Computed values

Compound  Space group  Case  Theory  Remark  Result
hafnium oxide (HfO2)  Pca2_1  yttrium–hydrogen defect pair (Y_{Hf}–H_{i}), defect charge -2, C1 point symmetry  PBEsol at r2SCAN's lattice  -  ⟨d(H–Hf)⟩ (defect H, 2 neighbors, 96-site cell, 1 k-point) 2.031 Å
reaction Ni(iPr-dad)2* → Ni(CH3CH(CH3)NCHCHNC(CH3)CH3)(iPr-dad)* + H* on Al/Ni-terminated NiAl(110) precovered with 1.8 CH3CH(CH2)CH3 per nm²  -  1.64 nm² cell, iPr-dad: 1,4-diisopropyl-1,4-diazabutadiene  harmonic transition-state theory on RPBE//rev-vdW-DF2  may be too fast, as any rise to the separated fragments isn't counted; the reactant is unbound in this method, so this means little  log10 of the rate constant of the forward reaction in s⁻¹ at 200 °C 3.0; log10 of the rate constant of the forward reaction in s⁻¹ at 300 °C 4.7; log10 of the rate constant of the forward reaction in s⁻¹ at 400 °C 5.9
intermediate 3 for the HF-mediated scission of the Si–N bond in Si(NH2)2(OH)–NHSiH3 (model cluster for SiNₓ) in water  -  4 further explicit waters, etchant at 1 mol/L, associative path; at this point: adduct  ωB97M-V/SMD//B3LYP-D4  -  Wiberg bond index (WBI) for the Si-N bond to the departing group 0.40; central Si atomic charge (IAO) 1.80 e; leaving N atom charge (IAO) -0.94 e; Wiberg bond order of the new Si–F bond 0.55
adsorbate-free Pt (111) facet  -  C atom (in CO; bonded to O, and to 2 Pt of the surface) of the adsorbed product of the step CoCp(CO)2 → Co(C5H5)(CO)* + CO*, areal coverage of 0.94 per square nanometer  PBEsol ΔSCF on r2SCAN+rVV10 geometries  its lab check passed, but had no case like this; not fully relaxed in its magnetic state; the product may have lower forms  C 1s core-level binding energy relative to E_F (calibrated against one experimental peak) 286.15 eV
GaSe-type Ga2SeTe bilayer (upper layer Te-Ga-Ga-Se, lower layer Se-Ga-Ga-Te, from the bottom) sliding from AbbA BccB to AbbA CaaC stacking  -  site order: bottom to top, uppercase = anion  LDA  not checked against measurements; the LDA lacks long-range dispersion  binding energy between the layers 10.02 meV Å⁻²
clean wz-ZnO(10-10) surface  -  ordered monolayer of the phosphonic acid C12H27O3P (R-PO(OH)2 → RPO3H* + H*, R = dodecyl, H* on a surface anion)  BEEF-vdW on rev-vdW-DF2 geometries  this kind of calculation missed its lab check; at one density or more, a proton has passed between the heads, so the equation gives their average form  surface density that minimises the energy per adsorbed molecule (2.39, 2.98 and 3.98 compared) 2.98 molecules/nm²
cubic yttrium oxide  Ia-3  diffusion of interstitial potassium, path: the lowest for long-range travel, charge +1  PBEsol  not checked against measurements  ΔP_min, lowest principal value of the transition-state elastic dipole tensor less the orientational average of the ground-state one (P > 0 for expansion) -3.4 eV; ΔP_2 (ΔP_1 ≤ ΔP_2 ≤ ΔP_3), principal values of the saddle-point elastic dipole minus the orientation-averaged ground-state dipole, positive = expansive 5.8 eV; max. principal value of the migration dipole tensor, transition state minus orientational average of the ground state (> 0 for expansion) 11.8 eV
amorphous In-Ga-Zn oxide (In:Ga:Zn = 1:3:6)  -  O atom (neighbours Zn at 1.95 Å (which has 4 O), Zn at 2.00 Å (4 O), Zn at 2.11 Å (4 O), In at 2.52 Å (4 O); 4.33 Å from the defect) at an O vacancy holding one H (charge 0; as H on metal; the missing O was bonded to 1 In, 1 Ga and 2 Zn; nearest metals Ga at 1.9 Å, Zn at 2.0 Å, Zn at 2.3 Å, In at 2.8 Å and Ga at 3.6 Å)  HSE06 on r2SCAN geometries  a learned potential made the glass; it may ionize in a larger cell; this form is never the stable one in HSE06  N_s↑ − N_s↓ in the atom's PAW sphere 0.018 electrons; p-orbital spin population in the atom's PAW sphere 0.070 electrons
Mg,Nb-codoped polar orthorhombic ZrO2 (Pca2₁) with 6.25% Mg and 12.5% Nb on the cation sites  -  unstressed, disorder represented by a single Zr26Nb4Mg2O64 quasirandom cell  PBEsol  not checked against measurements  lattice parameter a 5.242 Å; lattice constant b 5.020 Å; unit-cell parameter c 5.051 Å
H at the Σ5 (210)[001] symmetric tilt grain boundary in fcc Al  -  one solute atom per 0.89 nm²  PBEsol  only its sign in r2SCAN was checked against measurements  Rice-Wang change in cleavage work per impurity atom (negative when embrittling), impurity at its minimum-energy site on either cleaved surface -0.34 eV
bare (0001)-oriented Ru  -  band of the C-C stretch of CH bonded to two C and Ru (mixed with the C-C stretch of CH bonded to two C; the lower in wavenumber of 2 such; one mode per cell) at the reacting site before the step C5H5* + H* → CpH (earlier: CpH dissociates at a bond to H), lateral cell size 1.0 nm²  r2SCAN+rVV10  not checked against measurements  infrared intensity I_⊥ (per cell, field perpendicular to the surface plane) 2.0 km/mol
borophosphosilicate glass with three B and two P to 14 Si (modelled as Si28B6P4O75)  -  reaction P-O + HBr → P-Br + H-O of one molecule with one P-O bond, at one 1.58 Å bond picked for a low transition state and for a low product, with the attacked P bonded to 4 O, and the leaving O to 1 P and 1 Si at an angle of 137° to the bond, in the product  r2SCAN+rVV10  the glass is a bond-switching model  Bader effective charge of the P being attacked 3.34 e; Bader charge on the leaving O atom -1.48 e; Bader charge of the molecule-derived Br -0.36 e; q_Bader(transferred H) 0.67 e
the aqueous cleavage of the Si-Si bond of SiF3-Si(SiH3)(GeH3)2 (a cluster model of SiGe) by HF2⁻  -  3 further explicit waters, etchant at 1 mol/L, associative path  PBE0-D3(BJ)/SMD//B3LYP-D4  this method missed its lab check  free energy of the pre-reaction complex with respect to the isolated reactants at 25 °C 28.9 kJ mol⁻¹; first transition-state free energy referenced to the reactants at infinite separation (silicon–fluorine bond formation, 25 °C) 30.4 kJ mol⁻¹; ΔG of the first intermediate (adduct) vs. separated reactants at 25 °C -8.1 kJ mol⁻¹; relative Gibbs energy of TS2 (Si-F formation and H transfer, 25 °C, separated reactants = 0) 17.7 kJ mol⁻¹; ΔG of the second intermediate vs. separated reactants (adduct, 25 °C) 0.9 kJ mol⁻¹; Gibbs energy at 25 °C of the third reaction intermediate (bond broken, new group bonded to the center) minus that of the separated reactants 2.5 kJ mol⁻¹
amorphous In-Ga-Zn oxide (In:Ga:Zn = 5:1:3)  -  O atom (bonded to 1 In, 1 Ga and 2 Zn at 1.86 to 2.16 Å), defect-free, quenched sample 5  r²SCAN  such values missed their lab check; a learned potential made the glass  C_Q(¹⁷O) -2.06 MHz; quadrupolar asymmetry parameter η_Q 0.72
a-InZnO (In:Zn = 1:3)  -  Zn atom (bonded to 4 O at 2.01 to 2.11 Å), quenched structure 5, no defects  r²SCAN  such values missed their lab check; a learned potential made the glass  C_Q(⁶⁷Zn) -11.4 MHz; quadrupolar asymmetry parameter η_Q 0.29
H3O⁺-assisted hydrolysis of Si(CH3)(OH)2–CH3 (a cluster mimicking low-k organosilica) at the Si–C bond in water  -  1 M etchant, +3 explicit H2O, dissociative route  ωB97M-V/SMD//B3LYP-D4  this method missed its lab check; probably too high, as the hydronium must stay beside the bond  gas-phase ΔE_el part of the activation Gibbs energy at 25 °C 46.0 kJ mol⁻¹; continuum solvation term of the activation Gibbs energy ΔG‡ at 25 °C 55.8 kJ mol⁻¹; zero-point component ΔE_ZPE of the Gibbs activation energy at 25 °C 2.9 kJ mol⁻¹; thermal enthalpy term in the activation free energy at 25 °C -4.8 kJ mol⁻¹; entropy term (-TΔS) of the free energy barrier at 25 °C 62.0 kJ mol⁻¹